Computed values

r²SCAN predicts that Zr6PdIn (Pm-3, No. 200) has a Zr–Zr nearest-neighbor distance of 2.71 Å, a minimum zirconium–palladium bond distance d_min of 3.09 Å and a minimum zirconium–indium bond distance d_min of 3.12 Å.
r²SCAN+rVV10 gives C16H12N2NiO8S4 (P-1, No. 2) a ΔEf of -0.40 eV/atom.